With r2SCAN+D3(BJ), we obtain for TaMoS4 (P-6m2, hexagonal) a density of electronic states g(E) within roughly 0.2 eV on either side of the Fermi level of 0.388 states/eV per atom, a G_H of 34.79 GPa, an E_VRH of 87.10 GPa, an elastic stiffness constant C11 of 218.4 GPa, an elastic stiffness constant C12 of 66.69 GPa and an elastic stiffness constant C13 of 8.39 GPa.
Calculations on Co4NdC (P6/mmm, hexagonal) with GGA-PBE yield an a-axis lattice constant of 5.084 angstrom and a unit-cell edge length c of 6.693 angstrom.
With r²SCAN, we obtain for potassium hexabromoselenate (Fm-3m, cubic) (+2% uniaxial strain along [111], other dimensions held) a mean nearest-neighbour (NN) spacing of 2.833 angstrom, a shortest Br–X distance (X in the first shell) of 2.583 angstrom and a maximum first-shell bond length around bromine of 2.583 angstrom.
With PBE0@PBE, we obtain for AlBN2 (Aem2, orthorhombic) a computed band-gap energy of 4.17 eV.
With GGA-PBE, we obtain for TlCu4Se3 (P4/mmm) a volume per atom of 20.1 Å^3/atom.
With MS2, we obtain for SiSn (P63mc, hexagonal) (remark: doubtful: it includes the strain energy of another functional's geometry) an E − E(P3m1) of 15.39 meV per atom.
Calculations on a sheet of WSSe with r²SCAN yield a computed minimum vertical band gap of 1.854 eV.
With GGA-PBE, we obtain for AgNaClBr (R3m, rhombohedral) an enthalpy of formation of -1.07 eV atom⁻¹.